First-principles data

Compound, Symmetry, Theory, Formation energy per atom [eV per atom]
Pb2CaTeO6, R-3, DFT-r2SCAN, -1.73